BaGaH5 [P21] | r2SCAN meta-GGA | mean phonon frequency (Ba) 83 cm-1 | mean phonon frequency (Ga) 136 cm-1 | mean phonon frequency (H) 953 cm-1
MgNb2O6 [P21/c] | r2SCAN meta-GGA | mean phonon frequency (Mg) 328 cm-1 | mean phonon frequency (Nb) 245 cm-1 | mean phonon frequency (O) 451 cm-1
ε-VO(PO4) [Cc] | r2SCAN meta-GGA | mean phonon frequency (V) 369 cm-1 | mean phonon frequency (P) 629 cm-1 | mean phonon frequency (O) 507 cm-1
ReSTe [F-43m] | r2SCAN meta-GGA | mean phonon frequency (Re) 177 cm-1 | mean phonon frequency (Te) 133 cm-1 | mean phonon frequency (S) 332 cm-1
B12Hf [Fm-3m] | r2SCAN meta-GGA | mean phonon frequency (Hf) 83 cm-1 | mean phonon frequency (B) 682 cm-1
La3PdO6 [R-3] | r2SCAN meta-GGA | mean phonon frequency (La) 139 cm-1 | mean phonon frequency (Pd) 199 cm-1 | mean phonon frequency (O) 351 cm-1
Ag2S3SnTeZn [Cm] | r2SCAN+rVV10 | mean phonon frequency (Ag) 72 cm-1 | mean phonon frequency (Zn) 138 cm-1 | mean phonon frequency (Sn) 138 cm-1 | mean phonon frequency (Te) 110 cm-1 | mean phonon frequency (S) 249 cm-1
O6PtRu2 [P-3m1] | r2SCAN meta-GGA | mean phonon frequency (Pt) 193 cm-1 | mean phonon frequency (Ru) 268 cm-1 | mean phonon frequency (O) 498 cm-1